## Cs1 F9 Ti3 (C2/m)
r2SCAN+U results
nearest neighbours (Ti–F): 1.98 Å
nearest neighbours (Cs–F): 3.29 Å

## Y2NiSn6 (Cmmm)
DFT-r2SCAN results
shear modulus: 44.2 GPa
Young's modulus: 109 GPa
Poisson ratio: 0.24
density: 7.23 g/cm³
hydrostatic bulk modulus: 68.1 GPa
universal anisotropy index: 0.20